r²SCAN gives the (111) surface of Cr (Pm-3n) (6.8 Å film) a work function Φ of 4.06 eV. As measured, Cr (Im-3m) has a work function of 4.5 eV (in vacuum).
GGA-PBEsol predicts that the Ta₅W₃(110) surface (P4/mmm) (11.4 Å film) has a work function Φ of 4.85 eV.
r²SCAN gives the ScTi₃(001) surface (Cmcm) (4.7 Å film) a work function Φ of 3.79 eV.
LDA predicts that the MgTaRuIr(110) surface (F-43m) (15.4 Å film) has a work function Φ of 4.37 eV.
v2-sregTM predicts that the (001) surface of Nb2VC2 (C2/m) (11.0 Å film) has a work function Φ of 3.39 eV.
EV93 predicts that the Fe₂Pt(001) surface (I4₁/amd) (5.6 Å film) has a work function Φ of 4.23 eV.
rev-vdW-DF2 gives the Zr₈Au(101) surface (I4/mmm) (11.6 Å film) a work function Φ of 3.73 eV.
HSEsol predicts that the Pd₂PtGe₂(100) surface (Cmc2₁) (5.7 Å film) has a work function Φ of 4.88 eV.